Ti2AlN(0001) [P63/mmc]/Zr3GeO8(101) [I-42m] interface; r2SCAN+rVV10 with HSE06 band edges (remark: this method failed a lab check: a barrier's change between two metals on one substrate); n-type barrier height: 0.93 eV; p-type barrier height: 4.79 eV
InGaAs2(110) contacted by TiIr; r2SCAN with HSE06 band edges (remark: this method failed its lab check); n-type barrier height: -0.37 eV; p-type barrier height: 0.89 eV
Si(001) contacted by Nb5Si3, with interfacial Al; r2SCAN with HSE06 band edges (remark: this method failed its lab check); n-type barrier height: 0.40 eV; p-type barrier height: 0.72 eV
Ge(111) contacted by TaAl3; r2SCAN with HSE06 band edges (remark: this method failed its lab check); n-type barrier height: 0.71 eV; p-type barrier height: -0.06 eV
Sm0.6Hf0.4O1.7/4H-SiC heterojunction; r2SCAN with hybrid band edges (remark: a learned potential made the glass; this method failed a lab check: barrier for electrons; 4f levels left out); band offset CBM(Sm0.6Hf0.4O1.7) − CBM(4H-SiC): 0.458 eV
IrO2(110) [P42/mnm]/SnO2(100) [P42/mnm] interface; r2SCAN+rVV10 with HSE06 band edges (remark: this method failed a lab check: a barrier's change between two metals on one substrate); n-type barrier height: 0.36 eV; p-type barrier height: 2.49 eV
F_i at the NiGe(010)/Ge(001) interface, 1.55×10¹⁴/cm²; hybrid DFT (HSE06) (remark: another sort of site lies lower; a lone dopant may differ; an idealized interface; the same calculation in r2SCAN failed its lab check); ΦBn: 0.48 eV; hole barrier height: 0.27 eV
Al on N-terminated diamond(110); r2SCAN with HSE06 band edges (remark: this method failed its lab check); n-type barrier height: 3.69 eV; p-type barrier height: 1.60 eV
Si(001) contacted by Ta2C; r2SCAN with HSE06 band edges (remark: this method failed its lab check); n-type barrier height: 0.40 eV; p-type barrier height: 0.71 eV
single-layer MoSSe (S side down)/Ti3C2Cl2; r2SCAN+rVV10 with HSE06 band edges (remark: this method failed a lab check: a barrier's change between two contacts, against spectra); n-type barrier height: 0.321 eV; p-type barrier height: 1.626 eV
O as an interstitial at the interface of NiSi2(110) on Si(110), 1.59×10¹⁴ per cm²; hybrid DFT (HSE06) (remark: an idealized interface; the same calculation in r2SCAN failed its lab check); ΦBn: 0.40 eV; hole barrier height: 0.75 eV
P-62m TaN(10-10) on C2/m Sc2Si2O7(110); r2SCAN+rVV10 with HSE06 band edges (remark: this method failed a lab check: a barrier's change between two metals on one substrate); n-type barrier height: 1.58 eV; p-type barrier height: 4.81 eV
Ag(001) on a MgSiN2(010) (β-NaFeO2 structure) substrate; r2SCAN+rVV10 with HSE06 band edges; n-type barrier height: 2.91 eV
Rh(110) [Fm-3m]/ZnSiN2(010) [Pna21] interface; r2SCAN+rVV10 with HSE06 band edges (remark: this method failed a lab check: a barrier's change between two metals on one substrate); n-type barrier height: 2.63 eV; p-type barrier height: 2.25 eV
Al(001) on an Al2O3(11−20) (corundum structure) substrate; r2SCAN+rVV10 with HSE06 band edges; n-type barrier height: 2.58 eV; vs measured: Al on Al2O3: Schottky barrier for electrons = 1.92 eV (film, glow-discharge-grown oxide in Al-Al2O3-Al junction, higher-barrier interface, photoemission)
Si(001) contacted by Gd3Si5, with interfacial Sb; r2SCAN with HSE06 band edges (remark: this method failed its lab check; 4f levels left out); n-type barrier height: 0.51 eV; p-type barrier height: 0.61 eV